Simulation summary

With DFT (r2SCAN), we obtain for F_O in a-InGaZnO<sub>4</sub> (cooling rate 3 K/ps) (charge +1, as a fluoride ion, with F bonded to Zn at 1.95 Å, Zn at 2.21 Å, In at 2.24 Å) (remark: a learned potential made the glass) a harmonic frequency of the defect's highest localized mode with the host clamped of 377 cm-1 and a Bader charge on that F atom of -0.78 e.